Simulation summary

formula, symmetry, functional, result
AgLaSn, P63mc, r2SCAN meta-GGA, volume 26.8 Å³ per atom
BrLuO, P4/nmm, HSE06 hybrid DFT, theoretical band gap 5.49 eV
Fe5Hf, P6/mmm, r2SCAN meta-GGA, volume 13.7 Å³ per atom
Li2EuSe2, P-3m1, r²SCAN+rVV10, net moment 1.40 μB per atom
B2Mn3, P4/mbm, GGA-PBE, density 7.07 g/cm³; energy above competing phases 71 meV/atom; cohesive energy 5.21 eV/atom; states at Fermi level 0.80 per eV per atom
C2MgN2, P-3m1, r2SCAN meta-GGA, net moment 0.00 μB per atom
Li2TiO3, C2/c, r2SCAN meta-GGA, volume 8.6 Å³ per atom
HgCdAsBr, Pmma, HSE06 hybrid DFT, theoretical band gap 1.97 eV